Simulation summary

Crystal & observed & Functional & Computed band gap E_g [eV] \\
\hline
moissanite-6H (carborundum) & band gap = 3.0 eV (6H, 300 K) & r²SCAN & 2.39 \\